Simulation summary

formula  system  theory  remark  result
bilayer of a-Hf0.5Zr0.5O2 on top of a-SiO2  Zr atom (bonded to 1 H at 1.94 Å and 6 O at 2.13 to 2.67 Å; bonded to the added H; 5.5 Å into the amorphous Hf0.5Zr0.5O2 from the interface) at interstitial H (charge -2; spin moment 1 μB; 4.5 Å into the amorphous Hf0.5Zr0.5O2 from the interface) in a stack  PBEsol ΔSCF on HSE06 geometries  atoms' shifts narrowly missed their lab check; one small model of the interface; includes a wider rearrangement of the stack  Zr 3d core-level shift in the initial-state approximation, relative to the average for atoms inside the amorphous Hf0.5Zr0.5O2 in the absence of the defect -0.41 eV; ΔBE(Zr 3d), final-state component, w.r.t. avg. BE inside defect-free a-Hf0.5Zr0.5O2 -0.69 eV
bixbyite Y2O3  Zr–F defect pair (Zr(Y)–F(O)), charge -2, on the Y site with 6 O at 2.25 to 2.33 Å, atom: Zr with 5 O at 2.09 to 2.86 Å, part of the defect  r2SCAN ΔSCF  such values missed their lab check, which had only other elements; the ground state's spin is unsure  Zr 3d BE shift due to initial-state effects, relative to the Zr-on-Y defect at q = +1 -1.86 eV